Crystal, Symmetry, Case, measured, Functional, Remark, Magnetic moment [μB per atom]
tetragonal Co4AuSn5, "P4/mmm, no. 123", in the Co4AuGa5 lattice, -, r2SCAN, -, 0.14
tetragonal Na2MoOCl5, "I4mm, no. 107", -, -, LAK, -, 0.11
tetragonal TaCo5Zn4, "P4/mmm, no. 123", -, -, HSE06, doubtful: the cell isn't fully relaxed, 0.90
Pb2MnWO6, P21/c, -, -, PBEsol, not the ground state, 0.50
Fe5Sn, P-3m1, -, -, PBEsol, -, 1.86
monoclinic Ta3MnO8, "Cm, no. 8", -, -, HISS, not the ground state, 0.44
monoclinic K2Ag2TiS4, "C2, no. 5", -, -, OFR2, -, 0.02
hexagonal LaCo, "P6_3/mmc, no. 194", -0.5% isotropic strain within the (0001) plane, -, PBEsol, doubtful, 0.26
orthorhombic MgCdCo2O4, "Cmmm, no. 65", -, -, HSE06, -, 0.75
monoclinic ZrVSi2O7, "C2, no. 5", antiferromagnetic order between adjacent (010) planes, -, r2SCAN, -, 0.00
tetragonal Ni8Al, "I4/mmm, no. 139", -, -, HSE06, -, 0.63
L10 NiPd, P4/mmm, -, -, PBEsol, -, 0.54
tetragonal FeCoGa, "I4mm, no. 107", -, -, r2SCAN, -, 1.44
trigonal Fe2Al, "P-3m1, no. 164", -, -, HSE06, -, 1.75
orthorhombic MgVO3, "Cmcm, no. 63", -3% isotropic strain within the (010) plane, -, OFR2, -, 0.20
monoclinic TiZrV2Se8, "P2/m, no. 10", under 1 GPa, -, rev-vdW-DF2, -, 0.17
tetragonal MgFeSn, "P4/nmm, no. 129", 90° spiral spin structure, -, PBEsol, -, 0.00
ScVO3, Pnma, +1% uniaxial strain along [010], -, PBEsol, -, 0.40
WHf2VO8, P2/m, on the lattice of WTi2VO8, -, PBEsol, -, 0.14
triclinic Fe4Co6NiPd5, "P-1, no. 2", -, -, HSE06, -, 1.69
MnFePdNi5, Amm2, -, -, HSE06, -, 1.44
rhombohedral CrHfCN, "R3m, no. 160", -, -, PBEsol, not the ground state, 0.56
Mn2FeSi, P4/mmm, -, -, rMS-RPBEl, -, 1.49
trigonal SrRuTeO6, "P312, no. 149", -0.75% isotropic strain within the (0001) plane, -, PBEsol, -, 0.22
monoclinic Mn4P3, "C2/m, no. 12", under 9 GPa, -, PBEsol, "doubtful: the cells may be in different spin or electronic states, so their differences needn't come from the stated change", 0.40
MnPt7, Cmmm, -0.75% biaxial strain in the (001) plane, -, mBEEF, -, 0.59
Y2TiPd6, P6/mmm, -, -, r2SCAN, doubtful, 0.13
orthorhombic La2Co4SiGeN2, "Amm2, no. 38", ferromagnetic, -, BEEF-vdW, -, 0.18
hexagonal TiCoSn, "P-62m, no. 189", -, "TiCoSn (C1_b half-Heusler, F-43m): saturation moment per atom = 0.119 μB", PBEsol, -, 0.14
tetragonal MnPtNi2, "P4/mmm, no. 123", -, -, WC, -, 1.10
rhombohedral FeBr3 (ferric bromide), "R-3, no. 148", -, -, r2SCAN+rVV10, not the ground state, 1.25
cubic CuAl2O4 (copper aluminate), "Fd-3m, no. 227", "+1% [111] uniaxial strain, lateral dimensions fixed", -, HSE06, -, 0.14